Computed values

We ran DFT (LDA) on NbWMo3 (Cmcm) (remark: doubtful: it includes the strain energy of another functional's geometry) and found that its excess enthalpy over a mechanical mixture of I4/mmm W2Mo3 and I4/mmm Nb2Mo3 is -15.36 meV per atom.